Q: What does PBEsol give for CdCu$_{2}$Ti$_{6}$ (Fmmm)?
A: The theoretical band gap is 0.0 eV.

Task: estimate the LDA result for In4PAs3 (P3m1).
Answer: theoretical band gap 0.0 eV

Q: What does HSE06 give for Ca2CuAuGa (Cm)?
A: The theoretical band gap is 0.0 eV.

Q: What does r²SCAN give for Au$_{3}$KNa$_{2}$PSb (R3m) (biaxially strained by +0.8% in the (0001) plane)?
A: The theoretical band gap is 0.5 eV.

Task: estimate the AM05+SOC result for GeNa$_{2}$SnZn$_{2}$ (P-6m2).
Answer: theoretical band gap 0.0 eV

Q: What does HSE06 give for Ba$_{2}$Bi$_{2}$O$_{2}$S$_{3}$ (C2/m)?
A: The theoretical band gap is 2.3 eV.

Task: estimate the LDA result for NiSn (Pm-3m).
Answer: theoretical band gap 0.0 eV

Task: estimate the PBEsol+DMFT result for CoMnNiTl (F-43m).
Answer: theoretical band gap 0.0 eV